Calculated properties

formula; symmetry; method; remark; result
TaTe8W3; P-6m2; LDA; doubtful; density of states within about 0.4 eV of the Fermi energy 0.272 states/eV per atom
CoHf4Ni3Si4; Pmm2; r2SCAN+rVV10; -; density of states within about 0.4 eV of the Fermi energy 0.433 states/eV per atom
Ti6Nb3FeRu2; Cmmm; HSE12s; doubtful: a missing or small moment may come from starting with too little spin, or none; density of states within about 0.4 eV of the Fermi energy 0.664 states/eV per atom
Al2CdMn; I4/mmm; HSE12s; -; "density of states within about 0.4 eV of the Fermi energy 0.269 states/eV per atom; largest on-site spin moment 4.183 Bohr magnetons"